DFT results

Co3(AsO4)2 (space group P21/c), temperature: 1200 by PET-OMat corrected by r²SCAN+U, by classical dynamics at 300 K → α$_L$(300 K) from MD with a DFT-corrected MLIP 12.0 ppm/°C
Ca2CuIn3 (space group Cm), (31-2) surface by r²SCAN → specific surface energy 0.74 J/m^2